Q: What does r2SCAN hyperfine tensor give for NV⁻ (diamond host, strain (+2, +2, −1)%)?
A: The dipolar hf parameter b (¹³C, C1) is 28.5 MHz.

Q: What does PBE give for LaZrSb in P4/nmm?
A: The cell volume per atom is 28.3 Å^3/atom.

Task: estimate the r²SCAN result for Hg2SiO4 in Fddd.
Answer: computed band gap 1.92 eV

Task: estimate the r2SCAN+rVV10 result for the (20-1) face of TlPb2Br4Cl3 in C2/m.
Answer: specific surface energy 0.21 J/m²

Q: What does r²SCAN give for ErCuSb2 in P4/nmm?
A: The E_form is -0.65 eV atom⁻¹.

Task: estimate the PBEsol result for ⅔ CN + ⅓ As on the Si face of 3C-SiC(111).
Answer: E_graft 0.521 eV per site

Task: estimate the r²SCAN result for NaHf4OsBi2 in I4/mcm.
Answer: cell volume per atom 22.3 Å^3/atom

Q: What does VASP (PBEsol) give for the 4H polytype of SiC containing 10^20.2 Al dopant atoms/cm³ after 1400 °C growth in a 10^−1 bar hydrogen ambient with anion share 0.5 followed by annealing at 1200 °C (remark: hydrogen from H2 or its compound with the anion, whichever gives it the lower chemical potential)?
A: The log10 of the hole concentration in cm⁻³ is 19.77, the log10 of the compensating charge concentration in cm⁻³ is 16.81, the log10 dopant solubility [cm^-3] is 19.73 and the dopant supersaturation is 0.324 eV.

Task: estimate the band alignment in G0W0 (on r2SCAN's bands) result for the (100) surface of defect chalcopyrite ZnGa2S4 in I-4.
Answer: G₀W₀ ionisation potential (IP) 8.38 eV and G0W0 electron affinity of the most stable surface 4.34 eV

Q: What does VASP (PBE) give for GaInP2 on GaAs at −1% strain, cation first (remark: positive if it keeps its carrier in the second material)?
A: The valence-band lineup is 0.363 eV and the ΔEc is 0.197 eV.

Q: What does r2SCAN+rVV10 give for the (110) face of SrLaNi4 in F-43m (treated as non-magnetic)?
A: The specific surface energy is 1.04 J/m².

Q: What does VASP (PBEsol) give for AlSb grown at 900 °C with anion share 0.75, incorporating 10% AlAs and 10^20.1 mercury atoms per cm³ (remark: in holes, at the solubility limit)?
A: The doping limit in cm⁻³ (log10) is 19.83.

Q: What does DD-r2SCANH with spin-orbit coupling give for Y2O2BrCl in P4mm?
A: The computed band gap is 7.13 eV.

Q: What does B3LYP-D3(BJ) energies with OrbMol vibrations in transition-state theory give for B(SMe)3, 100 °C?
A: The log10 of the selectivity ratio in favor of oxide is -0.43.

Q: What does r2SCAN+rVV10 give for rock-salt CsBr in Fm-3m?
A: The cell volume per atom is 47.1 Å^3/atom.

Q: What does HSE06 give for K2HfO3 in Pnma?
A: The E_form is -2.55 eV atom⁻¹.